DFT results

Formula, Space group, Case, Theory, Remark, γ_surf [J m⁻²]
MgPd4Pt35, I4/m, (110) surface, DFT-r2SCAN, -, 2.09
BeSnP2, I-42d, (101) surface, DFT-r2SCAN, -, 0.97
(110)-oriented MgMo3Co4Ge4 surface, I-42m, no spin, r²SCAN+rVV10, may be polar, 2.70
(105)-oriented Zn11Sn3Ge4Sb2Te10 surface, I-4m2, -, r²SCAN+rVV10, -, 0.66
(010)-oriented Ca2SnS4 surface, Pmn2_1, -, r²SCAN+rVV10, -, 0.33
(10-12)-oriented Hf2Mn3Si surface, P6_3/mmc, -, DFT-r2SCAN, -, 2.33
(013)-oriented AgCuFeAlTe4 surface, Pmm2, -, r²SCAN+rVV10, may be polar, 0.45
LaYO3, R-3, (11-20) surface, DFT-r2SCAN, -, 1.09